We ran r²SCAN on Sc<sub>2</sub>ZrO in P6<sub>3</sub>/mmc, #194 and found that its closest Sc–O contact distance is 2.25 Å and its first-neighbor distance r(Zr–Zr) is 3.18 Å.
When FePO4 in Cmcm is calculated with r2SCAN+U, the closest P–O contact distance is 1.52 Å and the closest Fe–O contact distance is 1.92 Å.
When MgTi2O4 in I41/a is calculated with r2SCAN+U, the closest Mg–O contact distance is 1.99 Å and the closest Ti–O contact distance is 2.00 Å.
We ran r2SCAN+U on Mn<sub>3</sub>Fe<sub>4</sub>V<sub>6</sub>O<sub>24</sub> in P-1, #2 and found that its closest V–O contact distance is 1.64 Å, its closest Fe–O contact distance is 1.89 Å and its closest Mn–O contact distance is 2.06 Å.